Task: estimate the HSE06 on r2SCAN geometries result for a Zn atom (bonded to 4 O at 1.88 to 2.06 Å) in amorphous gallium zinc oxide with an atomic Ga:Zn ratio of 1:5 (undefected host, quenched structure no. 5) (remark: such values missed their lab check; a learned potential made the glass).
Answer: ⁶⁷Zn quadrupolar coupling constant C_Q 22.9 MHz

Q: What does r²SCAN give for a Zn atom (bonded to 4 O at 1.85 to 2.11 Å) in amorphous mixed oxide of indium, gallium and zinc in the atomic proportions 2:3:1 (undefected host, quenched structure no. 6) (remark: such values missed their lab check; a learned potential made the glass)?
A: The ⁶⁷Zn quadrupolar coupling constant C_Q is 32.3 MHz and the electric field gradient asymmetry parameter is 0.56.

Task: estimate the HSE06 on r2SCAN geometries result for a Zn atom (bonded to 4 O; 3.20 Å from the defect) at interstitial H (charge +1; as a hydroxyl; nearest metals In at 2.6 Å, Zn at 2.6 Å, In at 2.7 Å, In at 2.7 Å and In at 3.0 Å) in amorphous indium zinc oxide with an atomic In:Zn ratio of 2:1 (remark: such values missed their lab check; a learned potential made the glass; includes a lasting rearrangement of the glass).
Answer: ⁶⁷Zn quadrupolar coupling constant C_Q 19.4 MHz

Q: What does r²SCAN give for a Zn atom (bonded to 4 O and 1 H; to 5 O without the defect; 1.91 Å from the defect) at interstitial H (charge -1; as H on metal; nearest metals Zn at 1.7 Å, Zn at 1.9 Å, Zn at 2.0 Å, Zn at 3.1 Å and Zn at 3.4 Å) in amorphous mixed oxide of indium, gallium and zinc in the atomic proportions 1:3:6 (remark: such values missed their lab check; a learned potential made the glass; usually not the lowest form at this charge; includes a lasting rearrangement of the glass)?
A: The ⁶⁷Zn quadrupolar coupling constant C_Q is -23.2 MHz and the electric field gradient asymmetry parameter is 0.84.

Q: What does HSE06 on r2SCAN geometries give for a Zn atom (bonded to 5 O at 1.93 to 2.40 Å) in amorphous In-Ga-Zn oxide (In:Ga:Zn = 1:1:4) (defect-free, quenched sample 5) (remark: such values missed their lab check; a learned potential made the glass; the sign means little, as η is near 1)?
A: The ⁶⁷Zn quadrupolar coupling constant C_Q is 20.9 MHz.

Q: What does r²SCAN give for a Zn atom (bonded to 4 O; 3.41 Å from the defect) at interstitial H (charge -1; as a hydroxyl; nearest metals Zn at 2.2 Å, Zn at 2.5 Å, Zn at 2.6 Å, In at 2.8 Å and In at 2.9 Å) in amorphous In-Zn oxide (In:Zn = 1:2) (remark: such values missed their lab check; a learned potential made the glass; it may ionize in a larger cell; metals trap two of the electrons, and in HSE06 such forms are almost never as stable as charge +1)?
A: The ⁶⁷Zn quadrupolar coupling constant C_Q is 27.9 MHz and the electric field gradient asymmetry parameter is 0.41.

Q: What does LAK on r2SCAN geometries give for a Zn atom (bonded to 3 O and 1 H; to 4 O without the defect; 1.87 Å from the defect) at an O vacancy holding two H (charge 0; as two H on metals; the missing O was bonded to 1 Ga and 2 Zn; nearest metals Ga at 1.9 Å, Zn at 1.9 Å, Zn at 2.1 Å, Zn at 3.1 Å and Ga at 3.3 Å) in amorphous In-Ga-Zn oxide (In:Ga:Zn = 1:1:2) (remark: such values missed their lab check; a learned potential made the glass)?
A: The ⁶⁷Zn quadrupolar coupling constant C_Q is 29.5 MHz.

Q: What does r²SCAN give for a Zn atom (bonded to 4 O; 3.05 Å from the defect) at interstitial H (charge -1; as H on metal; nearest metals Zn at 1.6 Å, In at 1.9 Å, Zn at 2.7 Å, Zn at 3.0 Å and Zn at 3.1 Å) in amorphous indium zinc oxide with an atomic In:Zn ratio of 1:3 (remark: such values missed their lab check; a learned potential made the glass; usually not the lowest form at this charge)?
A: The ⁶⁷Zn quadrupolar coupling constant C_Q is 24.6 MHz and the electric field gradient asymmetry parameter is 0.60.

Task: estimate the r²SCAN result for a Zn atom (with a share of the trapped electrons; neighbours O at 1.99, 2.01 and 2.11 Å; nearest metal Zn at 2.53 Å; 1.3 Å from the defect) at an O vacancy (charge 0; the missing O was bonded to 1 Ga and 2 Zn; nearest metals Zn at 1.3 Å, Ga at 1.6 Å, Zn at 1.7 Å, Zn at 3.4 Å and Ga at 3.5 Å) in amorphous gallium zinc oxide with an atomic Ga:Zn ratio of 1:2 (remark: such values missed their lab check; a learned potential made the glass).
Answer: ⁶⁷Zn quadrupolar coupling constant C_Q -16.6 MHz and electric field gradient asymmetry parameter 0.43

Q: What does HSE06 on r2SCAN geometries give for a Zn atom (bonded to 4 O at 1.90 to 2.20 Å) in amorphous In-Zn oxide (In:Zn = 1:5) (defect-free, quenched sample 5) (remark: such values missed their lab check; a learned potential made the glass; the sign means little, as η is near 1)?
A: The ⁶⁷Zn quadrupolar coupling constant C_Q is -25.7 MHz.

Q: What does r²SCAN give for a Zn atom (bonded to 4 O; 2.61 Å from the defect) at interstitial H (charge +1; as a hydroxyl; nearest metals Ga at 2.4 Å, Zn at 2.6 Å, Zn at 2.6 Å, Ga at 2.6 Å and Zn at 2.7 Å) in amorphous gallium zinc oxide with an atomic Ga:Zn ratio of 1:1 (remark: such values missed their lab check; a learned potential made the glass; the sign means little, as η is near 1)?
A: The ⁶⁷Zn quadrupolar coupling constant C_Q is -18.5 MHz and the electric field gradient asymmetry parameter is 0.96.

Q: What does r²SCAN give for a Zn atom (bonded to 4 O; to 5 O without the defect; 2.08 Å from the defect) at an O vacancy (charge +2; the missing O was bonded to 2 In and 2 Zn; nearest metals Zn at 2.1 Å, Zn at 2.2 Å, In at 2.3 Å, In at 2.8 Å and In at 3.3 Å) in amorphous In-Zn oxide (In:Zn = 1:1) (remark: such values missed their lab check; a learned potential made the glass)?
A: The ⁶⁷Zn quadrupolar coupling constant C_Q is 10.6 MHz and the electric field gradient asymmetry parameter is 0.59.